Computed values

HSE06-D3(BJ)//r2SCAN+rVV10 gives the reaction [C5H7O2]* + MoF6 → F* + [C5H7O2]MoF5* at a full inhibitor layer of acetylacetone (enol) (bound by Hacac → C5H7O2* + H*; 0.7 per nm²) on amorphous SiO$_2$ surface with an OH density of 4.1 nm⁻² (lateral cell area: 1.45 nm²) (remark: not checked against measurements; an unconfirmed saddle; one patch of a glass that a learned potential made; the slab has a lower form) a TS energy relative to separated reactants of 0.40 eV and a surface reaction barrier starting from the adsorbed state of 1.16 eV.
r2SCAN+rVV10 predicts that the reaction Ru(dmbd)(CO)3 → Ru(dmbd)(CO)2* + CO* (Ru(dmbd)(CO)3 = tricarbonyl(2,3-dimethylbutadiene)ruthenium) at a full inhibitor layer of acetylacetone (enol) (bound by Hacac → C5H7O2* + ½ H2; 3.4 per nm²), less one molecule per cell, on bare TiN(100) slab (lateral cell area: 1.78 nm²) (remark: not checked against measurements) has a TS energy relative to separated reactants of 0.62 eV, a change in transition-state energy due to the inhibitor (inhibited − uninhibited, most favorable site on each) of 1.61 eV and an adsorbed-product state energy with respect to the isolated reactants of -0.34 eV.
RPBE//r2SCAN+rVV10 gives the reaction Si2Cl6 → Si2Cl5* + Cl* on bare W(110) (1.13 nm² cell) (remark: r2SCAN+rVV10 missed its lab check on barriers) a TS energy relative to separated reactants of 1.38 eV.
r2SCAN on r2SCAN+rVV10 geometries predicts that the reaction Si-O + H2O → Si-OH + H-O of one molecule with one Si-O bond in porous OSG low-k dielectric (SiCOH) with Si:CH3 = 3:2 (represented by Si$_{27}$C$_{18}$O$_{45}$H$_{54}$) (one bond selected for low E$_{TS}$, r = 1.61 Å, CN(attacked Si) = 4 O, CN(leaving O) = 2 Si, θ(Si–O–Si) = 133°) (remark: barely checked against measurements; the glass is a bond-switching model; probably about 0.2 eV too low, to judge by coupled cluster on molecules) has a transition-state energy relative to the gas-phase molecule and pristine glass of 1.11 eV and a ΔE‡ relative to the molecule's lowest minimum beside the bond of 1.41 eV.
rev-vdW-DF2 on r2SCAN+rVV10 geometries predicts that the reaction Si-N + HF → Si-F + H-N of one molecule with one Si-N bond in Si-rich a-SiN:H with 13 at.% H (Si$_{52}$N$_{56}$H$_{16}$ model) (typical-bond average, N = 3) (remark: barely checked against measurements; the glass is a bond-switching model; probably about 0.2 eV too low, to judge by coupled cluster on molecules; many such bonds gave no path; at some sites the attacked bond doesn't fully break; at some sites a higher saddle may lie on the way) has a transition-state energy relative to the gas-phase molecule and pristine glass of 0.90 eV and a ΔE‡ relative to the molecule's lowest minimum beside the bond of 1.25 eV.
rev-vdW-DF2//r2SCAN+rVV10 predicts that the reaction HfCl4 → HfCl3* + Cl* at a full inhibitor layer of 1,2,4-triazole (bound by triazole → C2H2N3* + ½ H2; 5.4 per nm²), less one molecule per cell, on clean (111) surface of copper (lateral cell area: 1.48 nm²) (remark: not checked against measurements; the inhibitors move aside, over an unknown barrier) has a TS energy relative to separated reactants of -1.30 eV, a surface reaction barrier starting from the adsorbed state of 0.16 eV, a change in transition-state energy due to the inhibitor (inhibited − uninhibited, most favorable site on each) of -0.66 eV and an adsorbed-product state energy with respect to the isolated reactants of -1.40 eV.
r2SCAN+rVV10 predicts that the reaction [C4H9S]* + HfCl4 → Cl* + [C4H9S]HfCl3 at a full inhibitor layer of butanethiol (bound by BuSH + OH* → C4H9S* + H2O; 5.2 per nm²), less one molecule per cell, on amorphous InGaZnO$_4$ surface with an OH density of 6.9 nm⁻² (lateral cell area: 1.16 nm²) (remark: not checked against measurements; from a constrained structure, not a true saddle; one patch of a glass that a learned potential made; the products lie above the transition state; the slab has a lower form; the top may be a constrained point on the way into the layer) has a TS energy relative to separated reactants of -0.29 eV.
rev-vdW-DF2//r2SCAN+rVV10 predicts that the reaction HfCp(OMe)3 → Hf(C5H5)(OMe)2* + OMe* (HfCp(OMe)3 = (cyclopentadienyl)trimethoxohafnium) at a full inhibitor layer of butanethiol (bound by BuSH → C4H9S* + ½ H2; 5.7 per nm²) on clean (0001) surface of ruthenium (lateral cell area: 1.57 nm²) (remark: not checked against measurements; a structure isn't fully relaxed; from a constrained structure, not a true saddle) has a TS energy relative to separated reactants of 6.47 eV, a surface reaction barrier starting from the adsorbed state of 6.92 eV and a change in transition-state energy due to the inhibitor (inhibited − uninhibited, most favorable site on each) of 8.32 eV.
HSE06-D3(BJ)//r2SCAN+rVV10 predicts that the reaction O-H* + Ru(tmm)(CO)3 → O-Ru(CO)3(tmm·H)* (Ru(tmm)(CO)3 = tricarbonyl(trimethylenemethane)ruthenium) at a full inhibitor layer of aniline (bound by aniline + OH* → C6H6N* + H2O; 4.2 per nm²), less one molecule per cell, on amorphous HfO$_2$ surface with an OH density of 6.7 nm⁻² (lateral cell area: 1.19 nm²) (remark: not checked against measurements; one patch of a glass that a learned potential made) has a TS energy relative to separated reactants of 2.61 eV, a surface reaction barrier starting from the adsorbed state of 3.15 eV, a change in transition-state energy due to the inhibitor (inhibited − uninhibited, most favorable site on each) of 2.22 eV and an adsorbed-product state energy with respect to the isolated reactants of 1.30 eV.
PBE0-D3(BJ) on r2SCAN+rVV10 geometries gives the reaction Si-C + H2O → Si-OH + H-C of one molecule with one Si-C bond in amorphous hydrogenated silicon carbide (a-SiC:H) containing 42 at.% hydrogen (Si$_{40}$C$_{44}$H$_{60}$ model) (attack at Si in 4-fold C coordination, breaking a typical 1.88 Å bond to C, which has 2 H and 2 Si nearest neighbors and bond angles of 107°, 108° and 111° with that bond) (remark: barely checked against measurements; the glass is a bond-switching model; probably about 0.2 eV too low, to judge by coupled cluster on molecules) a transition-state energy relative to the gas-phase molecule and pristine glass of 2.62 eV and a ΔE‡ relative to the molecule's lowest minimum beside the bond of 3.00 eV.
rev-vdW-DF2//r2SCAN+rVV10 predicts that the reaction [C6H4N3]* + Mo(CO)6 → [C6H4N3]Mo(CO)5* + CO at a full inhibitor layer of benzotriazole (bound by benzotriazole + OH* → C6H4N3* + H2O; 3.6 per nm²), less one molecule per cell, on amorphous Al$_2$O$_3$ surface with an OH density of 7.2 nm⁻² (lateral cell area: 1.11 nm²) (remark: not checked against measurements; an unconfirmed saddle; one patch of a glass that a learned potential made; the slab has a lower form) has a TS energy relative to separated reactants of 0.88 eV and a surface reaction barrier starting from the adsorbed state of 1.52 eV.
optB88-vdW//r2SCAN+rVV10 gives the reaction N-H* + Ru(tmm)(CO)3 → N-Ru(CO)3(tmm·H)* (Ru(tmm)(CO)3 = tricarbonyl(trimethylenemethane)ruthenium) at a full inhibitor layer of dichlorodimethylsilane (bound by SiMe2Cl2 + H* → SiC2H6Cl* + HCl; 2.6 per nm²), less one molecule per cell, on amorphous Si$_3$N$_4$ with 4.3×10¹⁴ cm⁻² NH$_2$ and 4.3×10¹⁴ cm⁻² NH (lateral cell area: 1.16 nm²) (remark: not checked against measurements; from a constrained structure, not a true saddle; its edge-sharing tetrahedra may be unusually reactive; one patch of a glass that a learned potential made; the slab has a lower form; the true top may be higher) a TS energy relative to separated reactants of 0.36 eV, a surface reaction barrier starting from the adsorbed state of 1.16 eV and a change in transition-state energy due to the inhibitor (inhibited − uninhibited, most favorable site on each) of 0.23 eV.
PBE0-D3(BJ) on r2SCAN+rVV10 geometries gives the reaction Si-C + NH3 → Si-NH2 + H-C of one molecule with one Si-C bond in amorphous SiBCN network in which 8% of the atoms are hydrogen (simulation cell Si$_{28}$B$_{24}$N$_{54}$C$_8$H$_{10}$) (1.93 Å bond selected for a low-energy activated complex, first shell of 3 N and 1 C for the attacked Si, 2 B and 2 Si for the leaving C, Si–C–neighbor angles 95°, 112°, 129°) (remark: barely checked against measurements; the glass is a bond-switching model; this glass's gap and easiest reactions may be those of defects; probably about 0.2 eV too low, to judge by coupled cluster on molecules) a transition-state energy relative to the gas-phase molecule and pristine glass of 0.21 eV and a ΔE‡ relative to the molecule's lowest minimum beside the bond of 1.08 eV.
PBE0-D3(BJ) on r2SCAN+rVV10 geometries predicts that the reaction P-O + H2 → P-H + H-O of one molecule with one P-O bond in borophosphosilicate glass with a 3:2:14 molar ratio of boron to phosphorus to silicon (model composition Si$_{28}$B$_6$P$_4$O$_{75}$) (at a representative 1.56 Å P–O bond, attacked P coordinated by 4 O, leaving O by 1 P and 1 Si, P–O–Si angle 143°) (remark: barely checked against measurements; the glass is a bond-switching model; other bonds change too; probably about 0.2 eV too low, to judge by coupled cluster on molecules; the highest of 2 saddles; the H passes by way of another atom; a higher saddle may lie on the way) has a transition-state energy relative to the gas-phase molecule and pristine glass of 2.08 eV and a ΔE‡ relative to the molecule's lowest minimum beside the bond of 1.82 eV.
r2SCAN+rVV10 gives the reaction Si-O + HF → Si-F + H-O of one molecule with one Si-O bond in amorphous-phase MgSiO$_3$ (scission of one typical 1.62 Å bond, first shell of attacked Si: 4 O, of departing O: 1 Si + 2 Mg, O-centered angles involving this bond 98° and 130°) (remark: barely checked against measurements; a learned potential made the glass; other bonds change too; probably about 0.2 eV too low, to judge by coupled cluster on molecules; the search is unsure in glasses with a metal; the highest of 2 saddles) a transition-state energy relative to the gas-phase molecule and pristine glass of 1.34 eV.
rev-vdW-DF2 on r2SCAN+rVV10 geometries predicts that the reaction Si-O + HCl → Si-Cl + H-O of one molecule with one Si-O bond in amorphous organosilicate dielectric (SiCOH) averaging 0.33 methyl groups per silicon atom (simulated as Si$_{30}$C$_{10}$O$_{55}$H$_{30}$) (scission of a representative 1.62 Å bond, with 4 O around the attacked silicon and 2 Si subtending 137° at the leaving oxygen) (remark: barely checked against measurements; the glass is a bond-switching model; probably about 0.2 eV too low, to judge by coupled cluster on molecules; the highest of 2 saddles; a higher saddle may lie on the way) has a transition-state energy relative to the gas-phase molecule and pristine glass of 1.33 eV and a ΔE‡ relative to the molecule's lowest minimum beside the bond of 1.43 eV.
r2SCAN+rVV10 predicts that the reaction Ru(tmm)(CO)3 → Ru(tmm)(CO)2* + CO (Ru(tmm)(CO)3 = tricarbonyl(trimethylenemethane)ruthenium) at a full inhibitor layer of aniline (bound by aniline + OH* → C6H6N* + H2O; 2.7 per nm²) on amorphous TiO$_2$ surface with an OH density of 4.1 nm⁻² (lateral cell area: 1.46 nm²) (remark: not checked against measurements; from a constrained structure, not a true saddle; one patch of a glass that a learned potential made) has a TS energy relative to separated reactants of 0.78 eV, a surface reaction barrier starting from the adsorbed state of 1.70 eV and a change in transition-state energy due to the inhibitor (inhibited − uninhibited, most favorable site on each) of -0.20 eV.
r2SCAN+rVV10 predicts that the reaction [O]* + Mo(CO)6 → [O]Mo(CO)5* + CO at a full inhibitor layer of butanoic acid (bound by nPrCOOH → C4H7O* + O* + ½ H2; 3.9 per nm²), less one molecule per cell, on clean (110) surface of molybdenum (lateral cell area: 1.54 nm²) (remark: not checked against measurements; from a constrained structure, not a true saddle) has a TS energy relative to separated reactants of 0.04 eV and a surface reaction barrier starting from the adsorbed state of 0.96 eV.
RPBE//r2SCAN+rVV10 predicts that the reaction SiMe3(NMe2) → C5H14NSi* + H* (by C-H scission; SiMe3(NMe2) = (dimethylamino)trimethylsilane) on clean (001) surface of C54-type TiSi$_2$ (lateral cell area: 1.57 nm²) (remark: r2SCAN+rVV10 missed its lab check on barriers; the slab has a lower form) has a TS energy relative to separated reactants of 1.38 eV.
r2SCAN+rVV10 gives the reaction Se-Se + HF → Se-F + H-Se of one molecule with one Se-Se bond in amorphous GeSe2 (mean over 2 typical bonds) (remark: barely checked against measurements; a learned potential made the glass; probably about 0.2 eV too low, to judge by coupled cluster on molecules; many such bonds gave no path; at some sites the attacked bond doesn't fully break; at some sites a higher saddle may lie on the way) a transition-state energy relative to the gas-phase molecule and pristine glass of 1.85 eV and a ΔE‡ relative to the molecule's lowest minimum beside the bond of 2.25 eV.
r2SCAN on r2SCAN+rVV10 geometries gives the reaction Si-N + CH3OH → Si-OCH3 + H-N of one molecule with one Si-N bond in a-SiCN:H (39 at.% H, Si$_{36}$N$_{22}$C$_{28}$H$_{54}$) (typical-bond average, N = 3) (remark: barely checked against measurements; the glass is a bond-switching model; probably about 0.2 eV too low, to judge by coupled cluster on molecules; at some sites the attacked bond doesn't fully break) a transition-state energy relative to the gas-phase molecule and pristine glass of 2.21 eV and a ΔE‡ relative to the molecule's lowest minimum beside the bond of 2.44 eV.
optB88-vdW//r2SCAN+rVV10 gives the reaction O-[C5H13O2Si]* + Hf(NMe2)4 → O-Hf(NMe2)3* + [C5H13O2Si]NMe2* (Hf(NMe2)4 = tetrakis(dimethylamido)hafnium) at a full inhibitor layer of trimethoxy(propyl)silane (bound by Si(nPr)(OMe)3 + H* → SiC5H13O2* + CH4O; 2.3 per nm²), less one molecule per cell, on hydroxylated monoclinic ZrO2(-111), with 4.5 bridging OH per nm² (1.33 nm² cell) (remark: not checked against measurements; from a constrained structure, not a true saddle; the true top may be higher) a TS energy relative to separated reactants of 0.24 eV and a surface reaction barrier starting from the adsorbed state of 2.42 eV.
r2SCAN on r2SCAN+rVV10 geometries predicts that the reaction Si-H + H2 → Si-H + H2 of one molecule with one Si-H bond in a-SiN:H ([H] = 20 at.%, cell composition Si$_{44}$N$_{62}$H$_{26}$) (typical-bond average, N = 3) (remark: barely checked against measurements; the glass is a bond-switching model; probably about 0.2 eV too low, to judge by coupled cluster on molecules; at some sites a higher saddle may lie on the way) has a transition-state energy relative to the gas-phase molecule and pristine glass of 2.72 eV and a ΔE‡ relative to the molecule's lowest minimum beside the bond of 2.46 eV.
r2SCAN+rVV10 gives the reaction Si-C + H2O → Si-OH + H-C of one molecule with one Si-C bond in H-free amorphous silicon oxycarbide with 9 at.% C (Si$_{42}$C$_{10}$O$_{64}$ model) (attack at Si with 2 O and 2 C nearest neighbors, breaking a typical 1.89 Å bond to C, which has 4 Si neighbors and bond angles of 84°, 103° and 112° with that bond) (remark: barely checked against measurements; the glass is a bond-switching model; probably about 0.2 eV too low, to judge by coupled cluster on molecules) a transition-state energy relative to the gas-phase molecule and pristine glass of 2.41 eV and a ΔE‡ relative to the molecule's lowest minimum beside the bond of 2.41 eV.